Calculated properties

Formula & Symmetry & Case & Method & Remark & Result \\
\hline
zinc-blende cadmium telluride & - & phosphorus dopant on a cadmium site & r2SCAN+rVV10 with HSE06 band edges + a polaron self-interaction correction & - & E_ZPL (hole capture, initial charge 0) 1.02 eV; lattice relaxation energy for hole capture by the 0 charge state 0.66 eV; ⟨ħω⟩ (h⁺ capture, initial q = 0) 15 meV; Huang–Rhys factor (lower bound) for hole capture in the 0 charge state 43.8; classical energy barrier for hole capture by multiphonon emission at charge 0 0.05 eV \\
ordered In₀.₂₅Al₀.₇₅P & P-43m & ruthenium in an interstitial position, ordered alloy & HSE06 & a lower state may be missing; this method missed its lab check on levels & E_ZPL (hole capture, initial charge 0) 1.25 eV; lattice relaxation energy for hole capture by the 0 charge state 0.25 eV; ⟨ħω⟩ (h⁺ capture, initial q = 0) 35 meV; Huang–Rhys factor (lower bound) for hole capture in the 0 charge state 7.3; classical energy barrier for hole capture by multiphonon emission at charge 0 0.97 eV; luminescence band maximum for radiative capture of a hole by the defect with charge 0 0.99 eV \\
ordered In₀.₂₅Al₀.₇₅As & P-43m & carbon dopant on an indium site, ordered alloy & DD-RSH-CAM & this method missed its lab check on levels & E_ZPL (hole capture, initial charge 0) 1.42 eV; lattice relaxation energy for hole capture by the 0 charge state 0.21 eV; ⟨ħω⟩ (h⁺ capture, initial q = 0) 32 meV; Huang–Rhys factor (lower bound) for hole capture in the 0 charge state 6.7; classical energy barrier for hole capture by multiphonon emission at charge 0 1.69 eV; luminescence band maximum for radiative capture of a hole by the defect with charge 0 1.20 eV \\
Mg3CdTe4 & P-43m & Ti on Cd's site, an ordered alloy & r2SCAN+rVV10 with HSE06 band edges & this method missed its lab check on levels & zero-phonon transition energy for electron capture by the q = +1 defect 1.47 eV; Franck-Condon shift dFC for capture of an electron by a center of charge +1 0.29 eV; mean energy of the phonons coupled to electron capture by a center of charge +1 25 meV; lower bound to the Huang-Rhys S factor for electron capture at a centre in charge state +1 11.9; configuration-coordinate crossing-point barrier for electron capture by the +1 charge state 1.18 eV; PL band width W(300 K) for electron capture by the +1 state 0.30 eV \\
zinc-blende boron phosphide & F-43m & niobium dopant on a boron site & r2SCAN with HSE06 band edges & a charge may not be stable & zero-phonon transition energy for electron capture by the q = +1 defect 1.30 eV \\
rhombohedral BaTiO3 & R3m & Ir on Ti's site & HSE06 & a charge may not be stable & zero-phonon transition energy for electron capture by the q = 0 defect 2.17 eV; Franck-Condon shift dFC for capture of an electron by a center of charge 0 0.88 eV; mean energy of the phonons coupled to electron capture by a center of charge 0 75 meV; lower bound to the Huang-Rhys S factor for electron capture at a centre in charge state 0 11.7; configuration-coordinate crossing-point barrier for electron capture by the 0 charge state 0.48 eV; PL peak position for radiative electron capture by the 0 charge state 1.30 eV \\
monoclinic zirconium dioxide & P2₁/c & silicon in an interstitial position & r2SCAN with HSE06 band edges & a lower state may be missing & E_ZPL (hole capture, initial charge +2) 2.95 eV; lattice relaxation energy for hole capture by the +2 charge state 1.28 eV; photoluminescence linewidth at room temperature for recombination of a valence-band hole with the defect in charge state +2 0.73 eV \\
BN & F-43m & Er on B's site & r2SCAN with HSE06 band edges + a polaron self-interaction correction & not converged with the cell's size & zero-phonon transition energy for electron capture by the q = +1 defect 5.19 eV; Franck-Condon shift dFC for capture of an electron by a center of charge +1 0.66 eV; mean energy of the phonons coupled to electron capture by a center of charge +1 115 meV; configuration-coordinate crossing-point barrier for electron capture by the +1 charge state 7.75 eV; PL band width W(300 K) for electron capture by the +1 state 0.66 eV \\
zinc-blende ZnSe & - & manganese in an interstitial position & DD-RSH-CAM & a lower state may be missing; this method missed its lab check on levels & E_ZPL (hole capture, initial charge +1) 2.85 eV; lattice relaxation energy for hole capture by the +1 charge state 1.02 eV; ⟨ħω⟩ (h⁺ capture, initial q = +1) 20 meV; Huang–Rhys factor (lower bound) for hole capture in the +1 charge state 52.1; classical energy barrier for hole capture by multiphonon emission at charge +1 0.83 eV; luminescence band maximum for radiative capture of a hole by the defect with charge +1 1.84 eV \\
cubic scandia & - & barium dopant on a scandium site, Wyckoff 8a site, 6-fold coordinated by O, mean neighbour distance 2.12 Å & r2SCAN with HSE06 band edges + a polaron self-interaction correction & a charge may not be stable; this method missed its lab check on levels & zero-phonon transition energy for electron capture by the q = 0 defect 4.54 eV; Franck-Condon shift dFC for capture of an electron by a center of charge 0 1.20 eV; mean energy of the phonons coupled to electron capture by a center of charge 0 64 meV; lower bound to the Huang-Rhys S factor for electron capture at a centre in charge state 0 18.7; configuration-coordinate crossing-point barrier for electron capture by the 0 charge state 2.32 eV; PL band width W(300 K) for electron capture by the 0 state 0.71 eV \\
ordered Ge₀.₂₅Si₀.₇₅ & P-4m2 & rhodium dopant on a silicon site, at the 1c lattice site of an ordered alloy, surrounded by 4 silicon atoms averaging 2.36 Å from the site & DD-RSH-CAM & a charge may not be stable; this method missed its lab check on levels & E_ZPL (hole capture, initial charge 0) 0.43 eV \\
C-type lanthana & - & nitrogen dopant on an oxygen site & DD-RSH-CAM & this method missed its lab check on levels & E_ZPL (hole capture, initial charge -1) 3.31 eV; lattice relaxation energy for hole capture by the -1 charge state 1.06 eV; ⟨ħω⟩ (h⁺ capture, initial q = -1) 46 meV; Huang–Rhys factor (lower bound) for hole capture in the -1 charge state 23.1; classical energy barrier for hole capture by multiphonon emission at charge -1 1.19 eV; luminescence band maximum for radiative capture of a hole by the defect with charge -1 2.25 eV \\
ordered GeSe₀.₂₅S₀.₇₅ & P-1 & tin dopant on a sulfur site, ordered alloy, Wyckoff position 2i, coordinated by 3 Ge at an average distance of 2.43 Å & r2SCAN+rVV10 with HSE06 band edges & a charge may not be stable & E_ZPL (hole capture, initial charge -1) 0.82 eV; lattice relaxation energy for hole capture by the -1 charge state 0.26 eV; ⟨ħω⟩ (h⁺ capture, initial q = -1) 18 meV; Huang–Rhys factor (lower bound) for hole capture in the -1 charge state 14.3; classical energy barrier for hole capture by multiphonon emission at charge -1 0.31 eV; photoluminescence linewidth at room temperature for recombination of a valence-band hole with the defect in charge state -1 0.28 eV \\
zinc-blende ZnS & - & argon in an interstitial position & r2SCAN with HSE06 band edges & the carriers may be the host's own; a lower state may be missing & zero-phonon transition energy for electron capture by the q = +2 defect 1.98 eV \\
tetragonal perovskite PTO & - & manganese dopant on a titanium site & r2SCAN with HSE06 band edges & this method missed its lab check on levels & zero-phonon transition energy for electron capture by the q = 0 defect 1.63 eV; Franck-Condon shift dFC for capture of an electron by a center of charge 0 1.19 eV; configuration-coordinate crossing-point barrier for electron capture by the 0 charge state 0.04 eV \\
luzonite-type Ga₀.₇₅Al₀.₂₅As & - & oxygen dopant on an arsenic site, ordered alloy & r2SCAN with HSE06 band edges & this method missed its lab check on levels & E_ZPL (hole capture, initial charge -1) 0.96 eV; lattice relaxation energy for hole capture by the -1 charge state 0.77 eV; ⟨ħω⟩ (h⁺ capture, initial q = -1) 16 meV; Huang–Rhys factor (lower bound) for hole capture in the -1 charge state 48.9; classical energy barrier for hole capture by multiphonon emission at charge -1 0.01 eV \\
silicon carbodiimide nitride & Aea2 & chromium in an interstitial position & DD-RSH-CAM & a lower state may be missing; this method missed its lab check on levels & zero-phonon transition energy for electron capture by the q = +2 defect 3.90 eV; Franck-Condon shift dFC for capture of an electron by a center of charge +2 1.09 eV; mean energy of the phonons coupled to electron capture by a center of charge +2 95 meV; lower bound to the Huang-Rhys S factor for electron capture at a centre in charge state +2 11.5; configuration-coordinate crossing-point barrier for electron capture by the +2 charge state 1.80 eV; PL peak position for radiative electron capture by the +2 charge state 2.81 eV \\
Al₇BN₈ & Cm & carbon in an interstitial position, ordered alloy & HSE06 & a lower state may be missing; a charge may not be stable; this method missed its lab check on levels & zero-phonon transition energy for electron capture by the q = +2 defect 2.60 eV; Franck-Condon shift dFC for capture of an electron by a center of charge +2 1.09 eV; mean energy of the phonons coupled to electron capture by a center of charge +2 143 meV; lower bound to the Huang-Rhys S factor for electron capture at a centre in charge state +2 7.6; configuration-coordinate crossing-point barrier for electron capture by the +2 charge state 0.53 eV; PL peak position for radiative electron capture by the +2 charge state 1.52 eV \\
ordered AlSb₀.₁₂₅As₀.₈₇₅ & F-43m & manganese dopant on an aluminum site, ordered-alloy host, Wyckoff position 16e, coordinated by 3 As and 1 Sb (mean bond length 2.49 Å) & r2SCAN with HSE06 band edges & this method missed its lab check on levels & E_ZPL (hole capture, initial charge -1) 0.84 eV; lattice relaxation energy for hole capture by the -1 charge state 0.13 eV; ⟨ħω⟩ (h⁺ capture, initial q = -1) 36 meV; Huang–Rhys factor (lower bound) for hole capture in the -1 charge state 3.6; classical energy barrier for hole capture by multiphonon emission at charge -1 0.95 eV; photoluminescence linewidth at room temperature for recombination of a valence-band hole with the defect in charge state -1 0.21 eV \\
MgZn7Se8 & F-43m & Cu on Mg's site, an ordered alloy & r2SCAN with HSE06 band edges + a polaron self-interaction correction & this method missed its lab check on levels & zero-phonon transition energy for electron capture by the q = 0 defect 1.22 eV; Franck-Condon shift dFC for capture of an electron by a center of charge 0 0.19 eV; mean energy of the phonons coupled to electron capture by a center of charge 0 23 meV; lower bound to the Huang-Rhys S factor for electron capture at a centre in charge state 0 8.2; configuration-coordinate crossing-point barrier for electron capture by the 0 charge state 1.41 eV; PL band width W(300 K) for electron capture by the 0 state 0.24 eV \\
ordered Mg₀.₅Zn₀.₅O & Pmc2₁ & tungsten dopant on a magnesium site, ordered alloy & DD-RSH-CAM & - & E_ZPL (hole capture, initial charge +2) 2.97 eV; lattice relaxation energy for hole capture by the +2 charge state 1.32 eV; ⟨ħω⟩ (h⁺ capture, initial q = +2) 78 meV; Huang–Rhys factor (lower bound) for hole capture in the +2 charge state 17.0; classical energy barrier for hole capture by multiphonon emission at charge +2 0.51 eV; luminescence band maximum for radiative capture of a hole by the defect with charge +2 1.65 eV \\
1T-hafnium disulphide & - & bismuth dopant on a sulfur site & r2SCAN+rVV10 with HSE06 band edges & a charge may not be stable; this method missed its lab check on levels & E_ZPL (hole capture, initial charge -1) 1.33 eV; lattice relaxation energy for hole capture by the -1 charge state 0.40 eV; ⟨ħω⟩ (h⁺ capture, initial q = -1) 22 meV; Huang–Rhys factor (lower bound) for hole capture in the -1 charge state 18.1; classical energy barrier for hole capture by multiphonon emission at charge -1 0.55 eV; photoluminescence linewidth at room temperature for recombination of a valence-band hole with the defect in charge state -1 0.35 eV \\
magnesium aluminum oxide spinel & Fd-3m & ruthenium dopant on a magnesium site & HSE06 & - & zero-phonon transition energy for electron capture by the q = +1 defect 3.91 eV; Franck-Condon shift dFC for capture of an electron by a center of charge +1 1.01 eV; mean energy of the phonons coupled to electron capture by a center of charge +1 94 meV; lower bound to the Huang-Rhys S factor for electron capture at a centre in charge state +1 10.8; configuration-coordinate crossing-point barrier for electron capture by the +1 charge state 2.07 eV; PL peak position for radiative electron capture by the +1 charge state 2.89 eV \\
ordered Ga₀.₅Al₀.₅Sb & P-4m2 & tungsten dopant on an aluminum site, ordered alloy & DD-RSH-CAM & - & E_ZPL (hole capture, initial charge 0) 0.58 eV; lattice relaxation energy for hole capture by the 0 charge state 0.18 eV; ⟨ħω⟩ (h⁺ capture, initial q = 0) 18 meV; Huang–Rhys factor (lower bound) for hole capture in the 0 charge state 9.8; classical energy barrier for hole capture by multiphonon emission at charge 0 0.24 eV; luminescence band maximum for radiative capture of a hole by the defect with charge 0 0.41 eV \\
baddeleyite-type hafnia & - & iron dopant on a hafnium site & HSE06 & this method missed its lab check on levels & E_ZPL (hole capture, initial charge -2) 3.53 eV; lattice relaxation energy for hole capture by the -2 charge state 0.94 eV; ⟨ħω⟩ (h⁺ capture, initial q = -2) 72 meV; Huang–Rhys factor (lower bound) for hole capture in the -2 charge state 13.1; classical energy barrier for hole capture by multiphonon emission at charge -2 1.78 eV; luminescence band maximum for radiative capture of a hole by the defect with charge -2 2.59 eV \\
zircon-type ZrSiO₄ & - & lead dopant on a zirconium site & HSE06 & a charge may not be stable & E_ZPL (hole capture, initial charge -1) 3.49 eV; lattice relaxation energy for hole capture by the -1 charge state 1.11 eV; ⟨ħω⟩ (h⁺ capture, initial q = -1) 79 meV; Huang–Rhys factor (lower bound) for hole capture in the -1 charge state 14.2; classical energy barrier for hole capture by multiphonon emission at charge -1 1.27 eV; luminescence band maximum for radiative capture of a hole by the defect with charge -1 2.37 eV \\
BiSbTe₃ & P2/m & carbon dopant on an antimony site, ordered alloy & r2SCAN+rVV10 with HSE06 band edges & an unsure finite-size correction; a charge may not be stable; this method missed its lab check on levels & E_ZPL (hole capture, initial charge -1) 0.41 eV \\
ordered Mg₀.₅Zn₀.₅Se & P-4m2 & vanadium dopant on a zinc site, ordered alloy & HSE06 & this method missed its lab check on levels & E_ZPL (hole capture, initial charge 0) 1.52 eV; lattice relaxation energy for hole capture by the 0 charge state 0.46 eV; ⟨ħω⟩ (h⁺ capture, initial q = 0) 27 meV; Huang–Rhys factor (lower bound) for hole capture in the 0 charge state 17.4; classical energy barrier for hole capture by multiphonon emission at charge 0 0.60 eV; luminescence band maximum for radiative capture of a hole by the defect with charge 0 1.06 eV \\
Zn4SeS3 & P-43m & B on S's site, an ordered alloy & HSE06 & - & zero-phonon transition energy for electron capture by the q = 0 defect 1.69 eV; Franck-Condon shift dFC for capture of an electron by a center of charge 0 0.46 eV; mean energy of the phonons coupled to electron capture by a center of charge 0 29 meV; lower bound to the Huang-Rhys S factor for electron capture at a centre in charge state 0 15.9; configuration-coordinate crossing-point barrier for electron capture by the 0 charge state 0.82 eV; PL peak position for radiative electron capture by the 0 charge state 1.23 eV \\
zinc orthostannate & P4₁22 & boron dopant on a tin site & HSE06 & a charge may not be stable; not checked against measurements & zero-phonon transition energy for electron capture by the q = 0 defect 2.07 eV; Franck-Condon shift dFC for capture of an electron by a center of charge 0 1.22 eV; mean energy of the phonons coupled to electron capture by a center of charge 0 48 meV; lower bound to the Huang-Rhys S factor for electron capture at a centre in charge state 0 25.4; configuration-coordinate crossing-point barrier for electron capture by the 0 charge state 0.15 eV; PL peak position for radiative electron capture by the 0 charge state 0.85 eV \\
rhombohedral LAO & R-3c & bismuth dopant on an aluminum site & r2SCAN with HSE06 band edges & - & E_ZPL (hole capture, initial charge 0) 2.88 eV; lattice relaxation energy for hole capture by the 0 charge state 0.94 eV; ⟨ħω⟩ (h⁺ capture, initial q = 0) 82 meV; Huang–Rhys factor (lower bound) for hole capture in the 0 charge state 11.4; classical energy barrier for hole capture by multiphonon emission at charge 0 1.01 eV; photoluminescence linewidth at room temperature for recombination of a valence-band hole with the defect in charge state 0 0.68 eV \\
2H-molybdenum diselenide & P6₃/mmc & nickel dopant on a molybdenum site & HSE06 & this method missed its lab check on levels & zero-phonon transition energy for electron capture by the q = 0 defect 0.83 eV; Franck-Condon shift dFC for capture of an electron by a center of charge 0 0.03 eV; PL peak position for radiative electron capture by the 0 charge state 0.81 eV; PL band width W(300 K) for electron capture by the 0 state 0.09 eV \\